{"compound": "HfSe₂", "system": "neutral vacant selenium site in a sheet, 36-atom simulation cell, Hf-rich chemical potentials", "method": "MACE-MPA-0 (machine-learned potential)", "formation energy [eV]": 0.67}
{"compound": "trigonal Te", "space_group": "P3₂21, No. 154", "system": "neutral interstitial carbon atom, 27-atom supercell, elemental reference states", "method": "PBE+D3(BJ)", "remark": "doubtful", "formation energy [eV]": 3.57}
{"compound": "S₂Zr", "system": "neutral vacant sulfur site in a sheet, 36-atom simulation cell, S-rich chemical potentials", "method": "DFT (PBEsol)", "formation energy [eV]": 2.83}
{"compound": "SnPt2S3Se3", "system": "neutral S vacancy (site 3 of 3) in a sheet, 27-atom cell, from the pure elements", "method": "DFT (PBEsol)", "formation energy [eV]": 2.17}
{"compound": "AlAsGa₂N₂", "space_group": "P3m1, No. 156", "system": "neutral vacant arsenic site, 24-atom supercell, elemental reference states", "method": "DFT (LDA)", "remark": "doubtful: it includes the strain energy of another functional's geometry", "formation energy [eV]": -0.68}
{"compound": "GeSi", "space_group": "Cm, No. 8", "system": "neutral vacant silicon site (next to 1 Ge and 3 Si), 36-atom simulation cell, Ge-rich chemical potentials", "method": "DFT (LDA)", "remark": "doubtful: it includes the strain energy of another functional's geometry", "formation energy [eV]": 3.10}
{"compound": "GeHf₂O₈Si", "space_group": "I-4, No. 82", "system": "neutral vacant hafnium site (site 1 of 2), 24-atom supercell, elemental reference states", "method": "DFT (PBEsol)", "remark": "doubtful: it includes the strain energy of another functional's geometry", "formation energy [eV]": 16.77}
{"compound": "Ca2AuAs", "space_group": "Immm", "system": "neutral As vacancy, under -3% of biaxial strain in the (110) plane (on the ordered crystal's own axes), 32-atom cell, from the pure elements", "method": "MACE-MPA-0 (machine-learned potential)", "formation energy [eV]": 2.19}